| Formula | Space group | Case | Functional | Result |
|---|---|---|---|---|
| Hf2ZrSn2Se10 | P-1 | neutral Se vacancy (next to 1 Sn and 2 Zr), 30-atom cell | HSE06+D3(BJ) | electronic density of states near the Fermi level (within about 0.4 eV) 0.148 states/eV per atom |
| LiNi₂P₂ (lithium nickel phosphide) | I4/mmm | Mg-on-Li substitution, 1/5 substitution | PBEsol | electronic density of states near the Fermi level (within about 0.4 eV) 0.494 states/eV per atom |
| TiPtTe₄ (titanium platinum telluride) | P3̄m1 | neutral missing Ti atom, supercell size: 24 atoms | HSE12s | electronic density of states near the Fermi level (within about 0.4 eV) 0.332 states/eV per atom |
| GdPd2Ge2 | Fmmm | - | r²SCAN | electronic density of states near the Fermi level (within about 0.4 eV) 0.497 states/eV per atom; spin polarisation in the vicinity of the Fermi level -8.87 %; arithmetic mean of the Voigt and Reuss shear moduli 40.97 GPa; VRH-averaged elastic modulus E 110.5 GPa; largest single-site spin moment (m_max) 7.143 μ_B; ν_VRH 0.348 |